First-principles data

At the TASK on r2SCAN geometries level, the F-43m InSb host with magnesium incorporated at 3.12% of the indium lattice positions (4.5×10²⁰ cm⁻³) (neutral dopants in a periodic supercell, lattice constants fixed at the undoped r2SCAN+rVV10 values, without SOC) (remark: the same calculation in HSE06 missed its lab check) shows an increase in the optical absorption threshold energy of 0.481 eV, a free-hole optical mass m_opt of 0.374 mₑ and an unscreened plasma frequency of 1.29 eV.
According to PBEsol on HSE06 geometries, an O vacancy (charge +2; 0.4 Å into the amorphous HfO2 from the interface; nearest its centre are Zn at 2.0 Å, O at 2.3 Å and In at 2.3 Å) in a stack of a-HfO2/a-In3GaZn2O8 stack (remark: atoms' shifts narrowly missed their lab check; one small model of the interface; includes a wider rearrangement of the stack; atoms move off their sites) has a defect-induced initial-state O 1s core-level shift for one atom 2.7 Å from the defect center of 0.46 eV, an initial-state O 1s core-level shift (CLS) in binding energy due to the defect for a single atom at 2.9 Å from its centre (lower in value of 2 inequivalent sites there) of -0.32 eV, a defect-induced ΔEB(O 1s) (initial state, one atom 2.9 Å from the defect center, higher of 2 distinct values there) of 0.19 eV, a defect-induced initial-state O 1s core-level shift for one atom 3.0 Å from the defect center of 0.16 eV, a defect-induced initial-state O 1s core-level shift for one atom 3.2 Å from the defect center of 0.10 eV and a defect-induced initial-state O 1s core-level shift for one atom 3.4 Å from the defect center of 0.00 eV.